Simulation summary

According to MACE-MPA-0 (machine-learned potential), cubic LiTaIrAl (space group F-43m) (at 12 GPa) has an average volume per atom of 13.8 Å^3/atom.